Calculated properties

At the HSE06+D3 level, C3H9ClSi [P21/m] (at 0.5 GPa) shows a d_max from Cl to its first coordination shell of 2.099 angstrom and a relative change in volume ΔV/V0 of -5.503 %.

According to PET-OMat-S (machine-learned potential), Ir2 La9 Sn3 [P-3m1] has an average volume per atom of 33.8 A^3/atom.

According to DFT (r2SCAN), CsNaTlBi [R3m] has a lattice constant a of 5.308 angstrom, a c lattice constant of 20.71 angstrom, a theoretical density of 5.610 g/cm³ and a mean nearest-neighbour distance of 3.373 angstrom.

According to hybrid DFT (HSE06), Bi5 In1 Ta3 [P6/mmm] (on the lattice of InTi3Bi5) has a calculated band gap of 0.00 eV.

According to DFT (r2SCAN), Pd3Pt2Ni3 [R3m] (spins ferromagnetic) has an average volume per atom of 13.7 A^3/atom.

According to hybrid DFT (HSE06), Ca1 F6 Na1 Sc1 [P3] has a theoretical density of 3.594 g/cm³, a mean nearest-neighbour distance of 2.217 angstrom, a lattice constant a of 5.889 angstrom, a c lattice constant of 3.415 angstrom and an avg. NN distance at the Sc site (9 neighbors) of 2.212 angstrom.

According to WC, BeZnTe2 [P-4m2] (-0.75% biaxial strain in the (001) plane) has a calculated lowest direct bandgap of 1.980 eV.

At the r2SCANh level, Al2 As2 In3 Sb3 [R3m] (-3% biaxial strain in the (0001) plane) shows a calculated band gap of 0.25 eV.

At the DFT (PBEsol) level, Na2 Pt1 S2 [Immm] (-0.8% uniaxial strain along [010]) (remark: doubtful) shows an electron effective mass of 0.39 mₑ.

At the DFT (r2SCAN) level, Co1 H6 K1 Zn1 [P312] (at 5 GPa) shows a reciprocal of the direction-averaged inverse hole effective mass of 1.385 mₑ.

At the PET-MAD-S 1.6 (machine-learned potential) level, As1 Ba1 F1 Hg1 [P4/nmm] shows a Hill-averaged shear modulus GH of 19.48 GPa, a modulus of elasticity (Hill average) of 50.64 GPa, a single-crystal elastic constant C11 of 86.67 GPa, a single-crystal elastic constant C12 of 19.85 GPa, a single-crystal elastic constant C13 of 31.64 GPa and a single-crystal elastic constant C33 of 48.99 GPa.

At the DFT (r2SCAN) level, In2AsPS6 [Pmmn] shows an electron effective mass of 1.07 mₑ.

At the hybrid DFT (HSE06) level, ordered Ge0.125Si0.875 [R-3m] (+1.6% biaxial strain in the (0001) plane) shows a calculated band gap of 0.00 eV.

At the PET-OMat-S+D3(BJ) (machine-learned potential) level, Br6 Rb1 V1 [F-43m] (+4.5% uniaxial strain along [001], other dimensions held) shows a total energy per atom referenced to zero strain of 2.602 meV per atom and a uniaxial stress σ (positive in tension) of 0.507 GPa.

At the DFT (PBEsol) level, Ruddlesden–Popper Sr3Ti2O7 [I4/mmm] (remark: doubtful) shows an electron effective mass of 0.58 mₑ.

According to MACE-MPA-0 (machine-learned potential), Al5 Co4 Zr1 [P4/mmm] has a ΔHf of -0.57 eV atom⁻¹.